chromium(III) arsenite (CrAsO<sub>3</sub>) in Pnma by PBE => ΔH<sub>f</sub> -1.4 eV/atom
lead indium tantalate (Pb<sub>2</sub>InTaO<sub>6</sub>) in R3 by r²SCANh => ΔH<sub>f</sub> -2.1 eV/atom
PbBiVO5 in C2/m by r2SCAN => ΔH<sub>f</sub> -1.9 eV/atom
ordered TlMo<sub>3</sub>Te<sub>1.5</sub>S<sub>1.5</sub> in P-6 by r2SCAN => ΔH<sub>f</sub> -0.5 eV/atom
Pb<sub>2</sub>CuFeO<sub>4</sub> in C2/c by r2SCAN => ΔH<sub>f</sub> -1.2 eV/atom
ZrFe<sub>4</sub>Al<sub>8</sub> in I4/mmm by r2SCAN => ΔH<sub>f</sub> -0.4 eV/atom
Cu<sub>2</sub>MgZrO<sub>4</sub> in I-4m2 by r²SCANh => ΔH<sub>f</sub> -2.1 eV/atom
(SClF<sub>2</sub>)(AsF<sub>6</sub>) in P2<sub>1</sub> by r²SCAN+D4 => ΔH<sub>f</sub> -1.9 eV/atom
LiLaO in P4/nmm by vdW-DF3-opt2 => ΔH<sub>f</sub> -2.0 eV/atom
ordered K<sub>0.25</sub>Li<sub>0.75</sub>UO<sub>3</sub> in Im-3 by r²SCAN+U => ΔH<sub>f</sub> -3.1 eV/atom
Cs<sub>12</sub>Ag<sub>2</sub>S<sub>5</sub> in Imm2 by PBE => ΔH<sub>f</sub> -0.8 eV/atom
BaSnF4 in P4/nmm by HSE06+D3 => ΔH<sub>f</sub> -3.2 eV/atom